Simulation summary

Formula & Space group & Case & Theory & Remark & Result \\
\hline
ZrPtS$_{2}$Se$_{2}$ & - & 2D form, +4.5% uniaxial strain along a shortest lattice vector & DFT-PBEsol & doubtful & electron affinity (EA) 5.24 eV \\
Ni$_{3}$Cu$_{3}$Al$_{2}$ & R$\bar{3}$m & - & DFT-PBEsol & doubtful: it includes the strain energy of another functional's geometry & E$_{form}$ -0.29 eV per atom \\
TiTaCo$_{6}$ & P4/mmm & +4.5% biaxial strain in the (100) plane, other dimensions held & DFT (LDA) & - & near-Fermi-level density of states (DOS, window half-width ≈ 0.2 eV) 1.280 states/eV per atom; degree of spin polarisation around E$_{F}$ -65.43 %; maximum local spin moment 0.993 Bohr magnetons \\
cubic BaTiO$_{3}$ & Pm$\bar{3}$m & +2% uniaxial strain along [111], other dimensions held & DFT-r2SCAN & doubtful & reciprocal of the direction-averaged inverse hole effective mass 1.173 m0 \\
PdSi$_{4}$ & Ccce & - & DFT (LDA) & - & near-Fermi-level density of states (DOS, window half-width ≈ 0.4 eV) 0.229 states/eV per atom \\
In2AlN3 & I-4m2 & - & GLLB-SC & - & theoretical band gap 1.20 eV \\
ZrGa$_{3}$ & I4/mmm & - & DFT-PBE & - & near-Fermi-level density of states (DOS, window half-width ≈ 0.2 eV) 0.289 states/eV per atom; mean Fermi speed 7.204 10⁵ m/s \\
V3Co & Pm-3n & +1.6% biaxial strain in the (001) plane, other dimensions held & MEAM (force field) & - & ΔE vs. the undeformed cell 7.123 meV atom⁻¹; average in-plane normal stress (+ tensile, − compressive) 5.325 GPa \\
Na3Bi2 & C2/c & +2.4% uniaxial strain along [100] & PBE+D3(BJ) & doubtful & near-Fermi-level density of states (DOS, window half-width ≈ 0.2 eV) 0.301 states/eV per atom \\
VMoN2 & P4/mmm & at 9 GPa & DFT-PBE & doubtful & net magnetization 0.07 μ_B/atom \\
ordered GaP$_{0.75}$As$_{0.25}$ & Pm & - & DFT-PBEsol & - & theoretical direct band gap 1.038 eV \\
TiTa$_{2}$Nb$_{2}$Ru$_{5}$ & P4/mmm & at 5 GPa & DFT-r2SCAN & - & lattice parameter a 3.045 Å; unit cell dimension c 16.46 Å; ρ 11.98 g/cm3; average nearest-neighbor distance 2.675 Å; distance from tantalum to the closest atom in its first coordination shell 2.655 Å; maximum first-shell bond length around tantalum 3.360 Å \\
SnGePb$_{3}$ & Cm & - & DFT-PBEsol & - & ρ 7.585 g/cm3; average nearest-neighbor distance 2.752 Å; lattice parameter a 15.33 Å; unit cell dimension b 4.646 Å; unit cell dimension c 11.41 Å; lattice angle β of the conventional cell 118.9 degrees \\
ScAl3N4 & Pm-3m & at 8 GPa & revPBE & - & theoretical direct band gap 2.080 eV \\
Nb$_{4}$AlC$_{3}$ & P6$_{3}$/mmc & - & rSCAN & doubtful: it includes the strain energy of another functional's geometry & E$_{form}$ -0.73 eV per atom \\
ordered Sn$_{0.125}$Si$_{0.875}$C & Pm & - & DFT-PBEsol & - & v$_{L}$ (polycrystal) 10.46 km/s; speed of sound (shear waves, polycrystal) 6.483 km/s; Debye temperature from elastic constants 957.9 K \\